DFT results

- monoclinic gallium(III) oxide, Ni atom occupying a Ga lattice site (Ni_Ga), charge 0, spin 1/2, on the Ga site with 6 O at a mean 2.00 Å, about C1 symmetry, nucleus: Ni with 6 O at 1.89 to 2.12 Å, part of the defect and with the most spin: r²SCAN on HSE06 geometries (remark: transition-metal guests' couplings missed their lab check; much of the isotropic part may be the PAW potential's error; the orbital term is left out, and may be large) isotropic ⁶¹Ni hyperfine interaction 50.8 MHz
- wurtzite GaN (P63mc), Ni on Ga's site, charge -1, spin 1, about C1 symmetry, nucleus: Ni with 4 N at 2.01 to 2.03 Å, part of the defect and with the most spin: DD-PBE0 on HSE06 geometries (remark: transition-metal guests' couplings missed their lab check; much of the isotropic part may be the PAW potential's error; the orbital term is left out, and may be large) isotropic ⁶¹Ni hyperfine interaction 48.0 MHz